compound & space group & functional & result \\
\hline
HfZr3Zn2In2 & I4mm & HISS & calculated band gap 0.00 eV \\
IrPd2Al4 & Cmmm & optB88-vdW & volume 15.8 Å³/atom \\
orthorhombic NiPtY & No. 74 & DFT (LDA) & volume 15.9 Å³/atom \\
tetragonal AsBiMg2Na2 & No. 99 & DFT (PBEsol) & bulk modulus 30 GPa \\